Calculated properties

Crystal & Symmetry & System & Functional & Approximate relative contribution of scandium to the PDOS at E$_{F}$ [%] & Approximate relative contribution of aluminum to the PDOS at E$_{F}$ [%] & Approximate relative contribution of copper to the PDOS at E$_{F}$ [%] \\
\hline
Al3Sc & Pm-3m & randomly placed Cu atoms on Al sites, 2.9 per 100 lattice sites, or 4% of the Al sites & r²SCAN on PBEsol geometries & 70 & 26 & 4 \\